Hf3IrAl3Si2 (10-10) (P-62m), t_film = 5.7 Å / r2SCAN+D3(BJ) / work function 3.54 eV
Pd3In7 (Im-3m) / AM05 / density of states within about 0.4 eV of the Fermi energy 0.253 states/eV per atom